compound & symmetry & theory & result \\
\hline
tetragonal CuScAsP & P4/nmm & r²SCAN+rVV10 & flat-surface absorptance averaged over the solar spectrum 42 %; plasmonic quality factor −ε$_{1}$/ε$_{2}$ at 1550 nm 0.76; reflectance at 1550 nm 70 %; difference in reflectivity between polarization directions at a wavelength of 1550 nm 38 points \\
hexagonal GaAcBa$_{3}$Si$_{7}$ & P$\bar{6}$m2 & r2SCAN & flat-surface absorptance averaged over the solar spectrum 43 %; plasmonic quality factor −ε$_{1}$/ε$_{2}$ at 555 nm 0.00; reflectance at 555 nm 30 %; visible light transmittance of a film 10 nm thick 51 %; difference in reflectivity between polarization directions at a wavelength of 555 nm 4 points; intermediate principal plasma energy normalized to the largest 1 \\
cubic AuNaSb & F$\bar{4}$3m & r2SCAN & flat-surface absorptance averaged over the solar spectrum 44 %; plasmonic quality factor −ε$_{1}$/ε$_{2}$ at 633 nm 0.97; reflectance at 633 nm 57 %; visible light transmittance of a film 10 nm thick 70 % \\
Rb4Au7Tl2 & R-3m & r2SCAN & flat-surface absorptance averaged over the solar spectrum 50 %; plasmonic quality factor −ε$_{1}$/ε$_{2}$ at 633 nm 0.00; reflectance at 633 nm 51 %; visible light transmittance of a film 10 nm thick 28 %; difference in reflectivity between polarization directions at a wavelength of 633 nm 2 points; intermediate principal plasma energy normalized to the largest 0.83 \\
rhombohedral AgPTe$_{2}$ & R$\bar{3}$m & r2SCAN & flat-surface absorptance averaged over the solar spectrum 28 %; plasmonic quality factor −ε$_{1}$/ε$_{2}$ at 633 nm 0.35; reflectance at 633 nm 77 %; visible light transmittance of a film 10 nm thick 6 %; difference in reflectivity between polarization directions at a wavelength of 633 nm 4 points; average interband ε$_{2}$ from 800 to 2500 nm 41.4 \\
tetragonal YSbSe & P4/nmm & r2SCAN & flat-surface absorptance averaged over the solar spectrum 50 %; plasmonic quality factor −ε$_{1}$/ε$_{2}$ at 633 nm 0.00; reflectance at 633 nm 43 %; visible light transmittance of a film 10 nm thick 52 %; difference in reflectivity between polarization directions at a wavelength of 633 nm 16 points; average interband ε$_{2}$ from 800 to 2500 nm 5.0 \\
monoclinic HfTe$_{3}$ & C2/m & r2SCAN & flat-surface absorptance averaged over the solar spectrum 58 %; plasmonic quality factor −ε$_{1}$/ε$_{2}$ at 633 nm 0.00; reflectance at 633 nm 40 %; visible light transmittance of a film 10 nm thick 52 % \\
rhombohedral ReThN$_{3}$ & R$\bar{3}$c & r²SCAN+rVV10 & flat-surface absorptance averaged over the solar spectrum 51 %; plasmonic quality factor −ε$_{1}$/ε$_{2}$ at 633 nm 0.00; reflectance at 633 nm 20 % \\
hexagonal Zr$_{2}$SbN & P6$_{3}$/mmc & r²SCAN+rVV10 & flat-surface absorptance averaged over the solar spectrum 43 %; plasmonic quality factor −ε$_{1}$/ε$_{2}$ at 633 nm 0.16; reflectance at 633 nm 55 % \\
trigonal In$_{3}$SbTe$_{2}$ & P$\bar{3}$m1 & r²SCAN+rVV10 & flat-surface absorptance averaged over the solar spectrum 40 %; plasmonic quality factor −ε$_{1}$/ε$_{2}$ at 532 nm 0.00; reflectance at 532 nm 60 %; visible light transmittance of a film 10 nm thick 16 % \\
SrIr2B2 & Fddd & r2SCAN & flat-surface absorptance averaged over the solar spectrum 55 %; plasmonic quality factor −ε$_{1}$/ε$_{2}$ at 532 nm 0.00; reflectance at 532 nm 41 %; visible light transmittance of a film 10 nm thick 32 %; difference in reflectivity between polarization directions at a wavelength of 532 nm 6 points \\
hexagonal PbCaLi & P$\bar{6}$m2 & r2SCAN & flat-surface absorptance averaged over the solar spectrum 54 %; plasmonic quality factor −ε$_{1}$/ε$_{2}$ at 633 nm 0.00; reflectance at 633 nm 46 %; visible light transmittance of a film 10 nm thick 25 %; difference in reflectivity between polarization directions at a wavelength of 633 nm 20 points; intermediate principal plasma energy normalized to the largest 1 \\
hexagonal GaBaGe & P$\bar{6}$m2 & r2SCAN & flat-surface absorptance averaged over the solar spectrum 57 %; plasmonic quality factor −ε$_{1}$/ε$_{2}$ at 532 nm 0.00; reflectance at 532 nm 44 %; visible light transmittance of a film 10 nm thick 29 %; difference in reflectivity between polarization directions at a wavelength of 532 nm 24 points \\
tetragonal SnPb$_{2}$Ca & P4/mmm & r2SCAN & flat-surface absorptance averaged over the solar spectrum 18 %; plasmonic quality factor −ε$_{1}$/ε$_{2}$ at 633 nm 1.83; reflectance at 633 nm 85 %; visible light transmittance of a film 10 nm thick 22 % \\
hexagonal GaAuMg & P$\bar{6}$2m & r2SCAN & flat-surface absorptance averaged over the solar spectrum 28 %; plasmonic quality factor −ε$_{1}$/ε$_{2}$ at 350 nm 1.11; reflectance at 350 nm 69 %; visible light transmittance of a film 10 nm thick 23 %; difference in reflectivity between polarization directions at a wavelength of 350 nm 3 points \\
tetragonal ThSbTe & P4/nmm & r2SCAN & flat-surface absorptance averaged over the solar spectrum 54 %; plasmonic quality factor −ε$_{1}$/ε$_{2}$ at 633 nm 0.00; reflectance at 633 nm 30 %; visible light transmittance of a film 10 nm thick 45 % \\